According to r2SCAN+rVV10, the tantalum platinum aluminum antimonide Ta18Pt2AlSb3 (P-3, no. 147) has a cell volume per atom of 17.7 Å³ per atom.

According to DFT-r2SCAN, NaBaCaGaS4 (I-4) has a cell volume per atom of 25.6 Å³ per atom.

According to r2SCAN with independent particles and HSE06's gap, where absorption reaches 1 per μm, InSe (indium monoselenide) (R3m, no. 160) has an optical absorption edge taken at α = 1 μm⁻¹ of 1.22 eV.

According to r2SCAN+rVV10, from the optical spectrum, the calcium hafnium sulfide CaHf3S6 (C2/m, no. 12) has an intraband plasma energy ħω_p of 3.81 eV.